First-principles data

Ti2VC3 in Immm | DFT-r2SCAN | volume per atom 9.7 Å³/atom